Computed values

Compound  Symmetry  System  Functional  Remark  Result  expt.
C4Cl3CoO4Si  R3  -  HSE06+D3  -  volume 20 Å³/atom  -
OsPd$_8$  I4/mmm, no. 139  -  GGA-PBEsol  doubtful: two programs disagree under PBEsol  mean density of states in a window of roughly ±0.2 eV centred on E$_F$ 1.608 states/eV per atom; maximum local spin moment 0.634 Bohr magnetons  -
Sr$_3$MoO$_6$  P2$_1$/c, no. 14  at 2 GPa  r²SCAN  -  a-axis length 5.791 Å; cell length b 6.049 Å; unit-cell parameter c 10.12 Å; ρ 5.196 g/cc; mean nearest-neighbor separation 2.084 Å; shortest bond length from O to its first coordination sphere 1.920 Å  -
Al$_8$As$_3$Sb$_5$  R3m, no. 160  at 2 GPa  r²SCAN  -  volume 26 Å³/atom  -
Pu$_2$SOBr$_2$  P$\bar{4}$m2, no. 115  -  r²SCAN  -  maximum local spin moment 5.096 Bohr magnetons  -
NaMnPO$_5$  P$\bar{1}$, no. 2  -  MACE-MPA-0 (machine-learned potential)  -  volume 11 Å³/atom  -
InGeP  R3m  -  vdW-DF3-opt1  -  theoretical energy gap 0.0 eV  -
LaAuCdAs2  P3m1  -  HSE  -  ΔE$_f$ -0.8 eV/atom  -
Ba$_3$Bi$_2$S$_7$  I4/mmm, no. 139  -  LDA  doubtful: it includes the strain energy of another functional's geometry  ΔE$_f$ -1.3 eV/atom  -
HfMo$_2$S$_8$  P$\bar{3}$m1, no. 164  -  rev-vdW-DF2  doubtful: it relaxed to a cell whose proportions differ from the given one's by over 8%  volume 25 Å³/atom  -
CdZrN$_2$  P3m1, no. 156  -  RPA@r2SCAN  -  ΔE$_f$ -0.8 eV/atom  -
hexagonal WSi2  P6222  +1% uniaxial strain along [0001]  HSE  -  theoretical energy gap 0.5 eV  WSi2 (hexagonal, P6222): band gap 0.4 eV (film, thermal gap from intrinsic region above 800 K, metastable phase, sheet resistivity vs temperature)
C$_6$Cl$_4$S$_4$  P2$_1$/c, no. 14  +1.2% uniaxial deformation along [001]  SevenNet-l3i5+D3(BJ) (machine-learned potential)  doubtful: it relaxed to a cell whose proportions differ from the given one's by over 8%  energy relative to the unstrained structure 0.038 meV atom⁻¹; uniaxial stress (tension positive) 0.058 GPa  -
Mg$_4$La$_2$PtAg  Amm2, no. 38  -  GGA-PBEsol  -  mean density of states in a window of roughly ±0.2 eV centred on E$_F$ 0.574 states/eV per atom; G$_{VRH}$ 27.07 GPa; polycrystalline Young's modulus (Hill) 70.15 GPa; ν$_H$ 0.296; longitudinal wave velocity of the polycrystalline aggregate 3.956 km/s; speed of sound (shear waves, polycrystal) 2.130 km/s  -
AgCu2BiSe4  I-42m  -  GGA-PBEsol  -  K$_0$ 63 GPa  -
Fe2IrAl3  P4/mmm  -  r²SCAN  -  magnetization M 0.2 Bohr magnetons per atom  -